DFT results

HSE06 run on SrO2 (I4/mmm, No. 139), external pressure of 6 GPa finished: dilatation ΔV/V = -6.170 %
r²SCAN run on MoZrTi2O8 (P422, No. 89), external pressure of 4.5 GPa finished: dilatation ΔV/V = -1.834 %